DFT results

With PET-MAD scaled to r²SCAN, in a cluster expansion on structures that the potential relaxed and DFT didn't, we obtain for CaMg4SnBi2 (No. 166) (pair: Bi Sn) a DFT-scaled disordering temperature from a machine-learning potential's cluster expansion of 2540 K and an energy of ordering from an MLFF-trained cluster expansion scaled to density functional theory of 54 meV/atom.